First-principles data

According to r2SCAN+rVV10, tungsten on the molybdenum site (next to 4 S and 2 Se) in Mo₃ReS₄Se₄ in Imm2 (1 in 6) has a substitution energy of 0.33 eV.
According to PBEsol, In on the Al site in UAl$_3$ in Pm$\bar{3}$m (1/24 substitution) (remark: not the ground state) has a substitution energy of 0.37 eV.
According to r2SCAN, Te on the I site (3-fold site) in SrI$_2$ in Pbca (1/16 substitution) has a substitution energy of 2.16 eV.
According to PET-MAD-S 1.6 (machine-learned potential), Zn on the In site (site 2 of 2) in Ti$_4$AuIn$_3$ in P4/mmm (1/12 substitution) has a substitution energy of 0.00 eV.
According to r2SCAN, As on the N site (site 2 of 3) in ordered In$_{0.4}$Ga$_{0.6}$N in I$\bar{4}$m2 (1/25 substitution) has a substitution energy of 1.94 eV.
According to HSE06, Cl on the Se site (site 2 of 4) in Pb$_7$Se$_4$Te$_3$ in Cm (1/12 substitution) (remark: doubtful: it includes the strain energy of another functional's geometry) has a substitution energy of 0.03 eV.
At the PBEsol level, P on the As site in Cu$_2$AsO$_4$ in I4$_1$/amd (1/4 substitution) shows a substitution energy of -3.44 eV.
At the HSE06 level, Au on the Ru site in Ba$_2$RuIrGa$_6$ in Fm$\bar{3}$m (1/4 substitution) (remark: doubtful) shows a substitution energy of 1.22 eV.
According to PET-OMAD-S (machine-learned potential), Cd on the Ca site in SrCaRh$_2$Ge$_2$ in P4mm (1/4 substitution) has a substitution energy of 1.12 eV.
At the PBEsol level, Ti on the Zr site in Zr$_2$Si in I4/mcm (1/16 substitution) shows a substitution energy of 0.41 eV.
At the r2SCAN+rVV10 level, P on the S site (next to 2 Co, 1 Cr and 1 Mg) in MgCoCrS$_4$ in Imma (1/16 substitution) shows a substitution energy of 2.02 eV.
At the PET-MAD-S 1.6 (machine-learned potential) level, Zr on the Nb site in TaNb$_2$Mo$_5$ in I4/mmm (1/8 substitution) shows a substitution energy of 0.30 eV.
At the r2SCAN level, Pb on the In site in D022 Pd$_3$In (1/8 substitution) shows a substitution energy of 0.77 eV.
According to PBEsol, Ni on the Ir site in MgIrCuAl in F$\bar{4}$3m (1/8 substitution) has a substitution energy of 0.61 eV.
According to BEEF-vdW, Hg on the Sb site in Sn$_2$InSbTe$_5$ in P2$_1$ (1/4 substitution) (remark: doubtful: it includes the strain energy of another functional's geometry) has a substitution energy of 1.07 eV.
At the PBEsol level, N on the C site in Sc$_2$RuAgC in P4/mmm (1/6 substitution) shows a substitution energy of -2.05 eV.
According to r2SCAN, Li substituting for Zn (site 1 of 4) in Zn6SeTe5 in Pmm2 (1 in 12) has a substitution energy of -0.06 eV.
According to SevenNet-l3i5 (machine-learned potential), La on the Sr site in SrSnSeTe in Pmm2 (1/8 substitution) has a substitution energy of -0.25 eV.
According to optPBE-vdW, P substituting for C (site 2 of 2) in Hf5C3Sn2 in C2/m (1 in 9) (remark: doubtful: it includes the strain energy of another functional's geometry) has a substitution energy of 0.80 eV.
At the r2SCAN level, Zn on the Ga site in Sc$_2$Ir$_3$Ga in P$\bar{3}$m1 (1/6 substitution) shows a substitution energy of 0.54 eV.
At the PET-OMat-S (machine-learned potential) level, Ga on the Sb site in Hf$_2$Ti$_2$BiSb in I4mm (1/5 substitution) shows a substitution energy of -0.02 eV.
According to PBEsol, Si on the Sn site (site 3 of 3) in Sn$_3$Ge$_4$ in P$\bar{1}$ (1/12 substitution) has a substitution energy of 0.16 eV.
At the MACE-MPA-0+D3(BJ) (machine-learned potential) level, Cd substituting for Ga in Sc2GaAlN4 in Pm (1 in 4) shows a substitution energy of 2.56 eV.
According to PBEsol, Sc on the Ca site (next to 4 Ag and 4 Zn) in Ca$_3$Ag$_2$Zn in P4/mmm (1/12 substitution) has a substitution energy of -0.12 eV.